{"formula": "PtTi3N2 (platinum titanium nitride)", "sg": "P63/mmc", "xc": "DFT (r2SCAN)", "modulus of rigidity [GPa]": 115, "elastic modulus [GPa]": 298, "Poisson ratio": 0.30, "calculated density [g/cc]": 8.72, "K [GPa]": 245, "universal anisotropic index": 0.03}